Simulation summary

crystal & symmetry & system & functional & result & experiment \\
\hline
ordered CuIn0.5Ga0.5O2 & P-3m1 & - & DFT (LDA) & computed min. direct gap 0.798 eV & - \\
HfAlLuO5 & Amm2 & - & DFT (r2SCAN) & enthalpy of formation -3.56 eV per atom & - \\
ordered PtNiGe0.5Si1.5 & Pm & +1% uniaxial strain along [100] & DFT-PBEsol & electronic DOS in a window of about ±0.2 eV centered on the Fermi energy 0.255 states/eV per atom; strain-induced change in total energy 0.773 meV per atom; longitudinal stress in uniaxial tension (+) or compression (−) 1.980 GPa & - \\
TiCuPtAl & P4mm & - & SevenNet-l3i5 (machine-learned potential) & c44 60.60 GPa; Poisson's ratio νH in the Hill approximation 0.417 & - \\
SnGe6Pb & P3m1 & - & DFT-PBE & cell volume per atom 27.9 Å3/atom & - \\
MgY2Ge2 & P4/mbm & - & PET-OMat-S (machine-learned potential) & cell volume per atom 22.5 Å3/atom & - \\
CoK2CsF5 & P4/mbm & - & PBE+U & enthalpy of formation -2.72 eV per atom & - \\
SnCdO3 & C2/m & - & DFT-PBEsol & lattice constant b 3.244 Å; lattice parameter c 7.378 Å; theoretical density 6.805 g/cm3; mean nearest-neighbour (NN) spacing 2.052 Å; conventional unit cell angle β 106.6 ° & SnCdO3 (perovskite type, Pnma): density 7.615 g/cm³ (X-ray cell volume) \\